Q: What does r²SCAN on HSE06 geometries give for a manganese–scandium defect pair (Mn<sub>Ga</sub>–Sc<sub>Ga</sub>) in α-GaN (charge 0, spin 2, about Cs symmetry, nucleus: Ga with 4 N at 1.94 to 1.96 Å, 3.12 Å from the atom with the most spin, mean of 2 alike)?
A: The ⁶⁹Ga quadrupole coupling constant is 5.69 MHz and the N↑ − N↓ in the atom's Voronoi cell is 0.004 electrons.